Ba4SSe3 in Cmmm | HSE | calculated smallest direct gap: 2.881 eV
Al₆InP₇ in R3m | optB88-vdW (remark: doubtful: it includes the strain energy of another functional's geometry) | formation energy: -0.7 eV/atom
AgTi in Pmma, (010)-plane biaxial strain: +2.4% | HSE (remark: doubtful) | energy relative to the unstrained cell: 11.84 meV/atom
RuYSi in P4/nmm | DFT-LDA | volume: 18 Å³/atom
hcp Fe in P63/mmc, +0.75% biaxial strain in the (11-20) plane | r²SCAN | strain normal to the (11-20) plane: -0.448 %
GaBi in Fm-3m | r²SCAN | density: 8.865 g/cm³ | mean distance to the nearest neighbour: 2.966 Å | lattice constant a: 5.933 Å | mean distance from the Bi site to its 6 nearest neighbours: 2.966 Å
InSc₂YN₄ in P4mm | vdW-DF2 (remark: doubtful: it includes the strain energy of another functional's geometry) | formation energy: -1.5 eV/atom
Sn₅S₂SeTe₂ in C2/m | r2SCAN+rVV10 | formation energy: -0.4 eV/atom
V₂TiBaO₈ in C2/m | r²SCAN | volume: 15 Å³/atom
Mg₂SiO₄ (dimagnesium silicate) in P3̄m1 | r2SCANh | calculated smallest direct gap: 6.513 eV [measured: Mg2SiO4 (forsterite, Pnma): optical gap = 7.5 eV (single crystal, onset of absorption, possibly excitonic, band gap may be higher, optical transmission)]
Cr2Co in Fd-3m | MEAM (force field) | lowest optical phonon at the zone centre (negative if imaginary): 377.6 cm⁻¹
CdPb₄Te₂Se₃ in Cm | GGA-PBEsol | formation energy: -0.4 eV/atom